Task: estimate the DFT-HSE06 result for the (001) surface of Sc3MnC3 (space group Cmcm) (4.7 Å film).
Answer: calculated Eg 0.00 eV

Q: What does HISS give for a (010)-oriented surface of Nb1 Pt1 Si1 (space group Pnma) (slab thickness = 9.5 Å)?
A: The calculated Eg is 0.00 eV.

Task: estimate the DFT-HSE06 result for ordered In0.8Al0.2P0.6Sb0.4 (space group Imm2).
Answer: calculated Eg 0.71 eV

Q: What does DFT (LDA) give for As1 Mg2 P1 Pt5 (space group P4mm)?
A: The calculated Eg is 0.00 eV.

Task: estimate the HSE12 result for a (101)-oriented surface of Ca3 Ga2 O6 (space group I4/mmm) (slab thickness = 3.7 Å).
Answer: calculated Eg 4.17 eV

Task: estimate the DFT-r2SCAN result for TlF3 (space group Pnma).
Answer: calculated Eg 1.87 eV

Task: estimate the DFT-HSE06 result for the (101) surface of Ba5Ca (space group P4/mmm) (13.7 Å film).
Answer: calculated Eg 0.00 eV

Task: estimate the DFT-PBEsol result for ordered K0.5Rb1.5NaIrBr6 (space group Cm).
Answer: calculated Eg 1.65 eV

Q: What does DFT-HSE06 give for Au3 Mn1 (space group I4/mmm)?
A: The calculated Eg is 0.00 eV.

Task: estimate the DFT-r2SCAN result for a (11-20)-oriented surface of ordered Hf1.5Zr0.5BiP (space group P3m1) (slab thickness = 5.7 Å).
Answer: calculated Eg 0.00 eV

Q: What does HSE12s give for a (100)-oriented surface of Al1 Co2 Zr2 (space group Immm) (slab thickness = 6.0 Å)?
A: The calculated Eg is 0.00 eV.

Q: What does DFT-PBEsol give for a (010)-oriented surface of In3 Ir2 Ti1 Zr2 (space group Amm2) (slab thickness = 6.4 Å)?
A: The calculated Eg is 0.00 eV.

Q: What does HISS+SOC give for a (100)-oriented surface of ordered In0.2Al0.8Sb (space group I-4m2) (slab thickness = 4.4 Å)?
A: The calculated Eg is 1.97 eV.

Q: What does HSE06+D3(BJ) give for In2 S4 Zn1 (space group Cm)?
A: The calculated Eg is 1.03 eV.
Measurements on In2 S4 Zn1 (layered) find a band gap of 2.96 eV (77 K, E perpendicular to c, reflectivity).

Task: estimate the optB88-vdW result for a (110) film of Ir4 Mg1 (~13 Å thick ({210} of the parent cubic lattice), outermost Ir replaced by Cu).
Answer: calculated Eg 0.00 eV

Task: estimate the DFT-PBEsol result for Ti2TaSi5Ge (space group P1).
Answer: calculated Eg 0.00 eV